DFT (PBEsol) run on MgYNS (P4/mmm) finished: elastic-constant Debye temperature T_D = 577.4 K
PET-MAD-S 1.6 (machine-learned potential) run on kesterite ZnAg2GeS4, on the lattice of Ag2ZnSiS4 (remark: without LO-TO splitting) finished: highest Γ-point phonon frequency = 373 cm^-1
DFT (PBEsol) run on ZnMn4Hf (F-43m) finished: calculated VBM–CBM gap = 0.00 eV
PET-OMat-S (machine-learned potential) run on hcp Co (P63/mmc) (remark: without LO-TO splitting) finished: highest Γ-point phonon frequency = 264 cm^-1
DFT (PBEsol) run on Ti5Mg (P-6m2), at 5 GPa finished: DOS near E_F (about ±0.2 eV) = 0.990 states/eV per atom
DD-r2SCANH run on ZnK2GeO4 (I-4), on the lattice of K2CdGeO4 finished: calculated VBM–CBM gap = 6.23 eV
optB86b-vdW run on PdCo3GeSi3 (R3) finished: DOS near E_F (about ±0.2 eV) = 0.437 states/eV per atom
r2SCAN meta-GGA run on chalcopyrite silver indium ditelluride, +1.5% uniaxial strain along [110] finished: strain energy per atom = 0.924 meV/atom, applied uniaxial stress (σ > 0 for tension) = 0.578 GPa
DFT (PBEsol) run on TiHf2Ag (P4/mmm) finished: elastic-constant Debye temperature T_D = 264.7 K
DFT-LDA run on LiNbOsGe (F-43m) finished: isotropic shear modulus μ (Hill approximation) = 87.07 GPa, isotropic Young's modulus in the Voigt–Reuss–Hill (VRH) scheme = 229.1 GPa, elastic stiffness c11 = 272.9 GPa, elastic stiffness c12 = 174.0 GPa, elastic stiffness c44 = 127.1 GPa
r2SCAN meta-GGA run on Rb2CsIrO6 (Fm-3m) (remark: doubtful: two programs disagree under PBEsol) finished: median energy of optical transitions = 2.016 eV
vdW-DF3-opt2 run on Ag2SrTe2 (P-3m1) finished: ΔH_f = -0.71 eV atom⁻¹
r2SCAN meta-GGA run on Ga2Ti4VTa (I4/mmm) finished: magnetization M = 0.07 μB/atom
PET-MAD-S 1.6 (machine-learned potential) run on YInSc2N4 (P4mm) finished: isotropic shear modulus μ (Hill approximation) = 119.7 GPa, isotropic Young's modulus in the Voigt–Reuss–Hill (VRH) scheme = 290.4 GPa, elastic stiffness c11 = 353.6 GPa, elastic stiffness c12 = 67.65 GPa, elastic stiffness c13 = 104.2 GPa, elastic stiffness c33 = 265.5 GPa
SCAN+rVV10 run on ordered Pd4Sn0.5Ge0.5 (C2/m) finished: mean atomic volume = 16.4 Å3/atom
GFN1-xTB (tight binding) run on V4C3 (Cmmm) finished: bulk modulus = 173 GPa
DFT (PBEsol) run on MgBa2S2Br2 (I4/mmm), -1% biaxial strain in the (100) plane (remark: without LO-TO splitting) finished: highest Γ-point phonon frequency = 404 cm^-1
r2SCAN meta-GGA run on Sc4Se3STe2 (C2), -1% biaxial strain in the (010) plane (remark: without LO-TO splitting) finished: highest Γ-point phonon frequency = 294 cm^-1
DFT (PBEsol) run on Be2CaBa3N4 (Amm2) (remark: doubtful: the cell and its end members may not have kept one structure) finished: excess enthalpy over a mechanical mixture of I4/mmm Ba2BeN2 and I4/mmm Ca2BeN2 = 61.91 meV/atom
r2SCAN meta-GGA run on SiSn (P63mc), -1.5% biaxial strain in the (0001) plane finished: strain energy per atom = 6.046 meV/atom, mean in-plane normal stress in the tension-positive convention = -2.432 GPa
r2SCAN+D3(BJ) run on KTlInTaSe4 (I222) finished: mean atomic volume = 30.4 Å3/atom
HSE06 hybrid DFT run on Sn2Au2InCu (R3m), on the lattice of AgInAu2Sn2 finished: calculated VBM–CBM gap = 0.00 eV
PET-OMAD-S (machine-learned potential) run on In4CsCl5 (I4/m) finished: ΔH_f = -0.99 eV atom⁻¹
r2SCAN meta-GGA run on Ta2VNb (Fm-3m), on the lattice of NbVMo2 finished: avg. NN distance r_NN = 2.720 Å, average Ta-site bond length (8 nearest neighbors) = 2.720 Å